Simulation summary

crystal	space group	case	theory	remark	result
Sc₂S₃ (discandium trisulfide)	C2/c, #15	P_S center (site 1 of 2), 1 in 30	r²SCAN	doubtful: two programs disagree under PBEsol	maximum spin magnetic moment on a single atom 0.531 Bohr magnetons
ZrGeO₄ (zirconium orthogermanate)	P2₁/c, #14	-	r²SCAN	-	lattice constant a 5.520 Å; length of lattice vector b 4.664 Å; cell parameter along the c axis 5.499 Å; mass per unit volume 5.725 g cm⁻³; mean distance to the closest neighbouring atom 1.921 Å; lattice angle β of the conventional cell 111.0 °
ordered CuIn₀.₇₅Al₀.₂₅O₂	C2/m, #12	neutral V_In center (site 1 of 2), 32-atom cell	HSE06	doubtful: the run may have ended in a false, metastable or unconverged electronic or spin state	calculated largest spacing between adjacent energy levels near the Fermi level 0.670 eV; calculated highest occupied to lowest unoccupied eigenvalue gap 0.604 eV; total magnetization of the cell 1 Bohr magnetons; maximum spin magnetic moment on a single atom 0.488 Bohr magnetons
Sc₂IrPt	P4/mmm, #123	(110) face, 9.1 Å film	WC	-	electron work function 4.00 eV
Nb3Ir	Pm-3n	Fe substituting for Ir, 1 in 8	r²SCAN+rVV10	-	D(E) averaged from about 0.4 eV below to about 0.4 eV above E_F 0.679 states/eV per atom
NiB₄	R3̄m, #166	(112̄0) face, 8.7 Å film	HSE12s	-	calculated E_gap 0.00 eV
RuSbAs	P21/c	(001) surface, 11.4 Å film	LDA	doubtful: it includes the strain energy of another functional's geometry	specific surface energy 2.07 J/m²
Zr2AsN	P4/mmm	(110) surface, 7.6 Å film	PBEsol	-	electron work function 3.59 eV